Calculated properties

Compound  Symmetry  Functional  Result
trigonal BaZnSbH  P3m1, no. 156  r²SCAN  energy above hull 0.0 meV/atom; cohesive energy 2.92 eV/atom; density 5.74 g/cm³; formation energy with spin-orbit coupling -0.819 eV/atom
TiGaGe  Cmcm  r²SCAN  shear modulus 78.2 GPa; Young's modulus 192 GPa; Poisson ratio 0.23; density 6.66 g/cm³; hydrostatic bulk modulus 113 GPa; universal anisotropy index 0.48
orthorhombic Ba7BiTe5  Cmcm, no. 63  r²SCAN+rVV10  mean Bader charge (Ba) 1.30 e; mean Bader charge (Bi) -1.90 e; mean Bader charge (Te) -1.44 e
monoclinic C8H22I6N2Pb  P21/c, no. 14  r²SCAN+rVV10  nearest neighbours (N–H) 1.03 Å; nearest neighbours (H–C) 1.09 Å; nearest neighbours (C–I) 2.17 Å; nearest neighbours (H–I) 2.55 Å; nearest neighbours (Pb–I) 3.19 Å
rhombohedral Ca2BiAt  R-3m, no. 166  r²SCAN+rVV10  energy above hull 17 meV/atom; density 5.70 g/cm³; formation energy with spin-orbit coupling -1.195 eV/atom
CuPdF4  Pc  r²SCAN  bulk modulus 83 GPa
tetragonal Ca2Ir4Ge3As  P-4m2, no. 115  r²SCAN  unscreened plasma energy of free electrons 3.82 eV; least unscreened plasma energy over polarisations 2.22 eV; lowest plasmon 18.57 eV; plasmonic quality −ε1/ε2 at 633 nm 0.33; sunlight absorbed by an opaque piece 42 %; daylight through a 10 nm film 31 %
monoclinic Ba3B6O11(OH)2  Pc, no. 7  r²SCAN  nearest neighbours (H–O) 0.98 Å; nearest neighbours (B–O) 1.33 Å; nearest neighbours (Ba–O) 2.70 Å